Calculated properties

| Compound | Symmetry | Case | Functional | Calculated band gap [eV] |
|---|---|---|---|---|
| monoclinic ZnAg₂SiS₃Se | Cm, no. 8 | in the unit cell of Ag₂CdSiS₃Se | hybrid DFT (HSE06) | 1.74 |
| orthorhombic NiRuNbW | Pmmm, no. 47 | - | hybrid DFT (HSE06) | 0.00 |
| cubic ZnIrScY | F4̄3m, no. 216 | - | PBEsol+SOC | 0.00 |
| Nb4TiMo3 | P4/mmm | - | hybrid DFT (HSE06) | 0.00 |
| orthorhombic GeSi₅ | Imm2, no. 44 | at a pressure of 6 GPa | DFT (PBEsol) | 0.34 |
| monoclinic SnAg₂BaS₂Se₂ | C2, no. 5 | (001) biaxial strain, ε = +1% | TM | 0.37 |
| HgSc4As4Se | R3m | - | hybrid DFT (HSE06) | 2.14 |
| AlBNAs | R3m | -1% biaxial strain in the (11-20) plane | revM11 | 5.50 |